First-principles data

| formula | space group | system | functional | remark | specific surface energy [J m⁻²] |
|---|---|---|---|---|---|
| Sc5GeTe4(100) surface | I4/m | 9.1 Å film | LDA | doubtful: it includes the strain energy of another functional's geometry | 0.97 |